When MnPd₁₁ in No. 71 (+1.6% biaxial strain in the (001) plane, other dimensions held) is calculated with DFT-r2SCAN (remark: not the ground state), the density of states within about 0.4 eV of the Fermi level is 1.125 states/eV per atom, the spin polarisation near the Fermi level is -23.65 % and the largest spin moment on one atom is 4.267 μB. When RhCo₃Ni₂Ga₆ in No. 139 (+3% biaxial strain in the (110) plane, other dimensions held) is calculated with DFT-r2SCAN, the density of states within about 0.4 eV of the Fermi level is 0.366 states/eV per atom, the spin polarisation near the Fermi level is 2.28 %, the largest spin moment on one atom is 1.281 μB, the energy relative to the unstrained cell is 23.29 meV/atom and the mean in-plane stress, positive in tension is 9.512 GPa. We ran HSE06+D3(BJ) on VSnPt2S8 in P3m1 and found that its density of states within about 0.4 eV of the Fermi level is 0.068 states/eV per atom, its spin polarisation near the Fermi level is 32.59 % and its largest spin moment on one atom is 1.233 μB. When Hg₆S₂SeTe₃ in No. 12 is calculated with TM, the density of states within about 0.4 eV of the Fermi level is 0.470 states/eV per atom. When Ti₂Ta₂SSe₇ in No. 156 (on the lattice of Hf2Ta2SSe7) is calculated with OFR2, the density of states within about 0.4 eV of the Fermi level is 0.493 states/eV per atom. We ran DFT-HSE06 on Fe₄Co₄SiGe₃ in No. 2 (remark: doubtful: the cells may be in different spin or electronic states, so their differences needn't come from the stated change) and found that its density of states within about 0.4 eV of the Fermi level is 0.255 states/eV per atom and its spin polarisation near the Fermi level is -13.55 %. We ran DFT-HSE06 on Ga₃Al₃N₄P₂ in No. 156 (-4.5% uniaxial strain along [11-20]) and found that its density of states within about 0.4 eV of the Fermi level is 0.045 states/eV per atom. We ran DFT-r2SCAN on SrLaCu₂Sn₁₂ in No. 139 and found that its density of states within about 0.4 eV of the Fermi level is 0.464 states/eV per atom. We ran DFT-PBEsol on InSnCu₂ in No. 164 (P-3m1 order with 75% unlike pairs) and found that its density of states within about 0.4 eV of the Fermi level is 0.342 states/eV per atom and its energy relative to the P-3m1 order with 50% unlike pairs is -1.311 meV/atom. When Nb2MoWSe8 in Pm (-1% biaxial strain in the (001) plane) is calculated with rSCAN, the density of states within about 0.4 eV of the Fermi level is 0.381 states/eV per atom. We ran DFT-HSE06 on NbSTe in No. 8 (at 3 GPa) (remark: doubtful: the average over energy may be far from the value at the Fermi level itself, and can even change the other way) and found that its density of states within about 0.4 eV of the Fermi level is 0.450 states/eV per atom. When InAl₂NAs₂ in No. 156 (on the lattice of InGa2NAs2) is calculated with DFT-r2SCAN, the density of states within about 0.4 eV of the Fermi level is 0.087 states/eV per atom. We ran DFT (LDA) on Ti₅CrMn₆ in No. 71 and found that its density of states within about 0.4 eV of the Fermi level is 0.958 states/eV per atom. We ran SCAN on NbRu₃O₈ in No. 12 (at 5 GPa) and found that its density of states within about 0.4 eV of the Fermi level is 0.612 states/eV per atom. When Ti2Nb2FeAl7 in Imm2 is calculated with TASK, the density of states within about 0.4 eV of the Fermi level is 0.500 states/eV per atom. When HfTi₂Zn₂Al₂ in No. 12 is calculated with r2SCAN-L, the density of states within about 0.4 eV of the Fermi level is 0.738 states/eV per atom.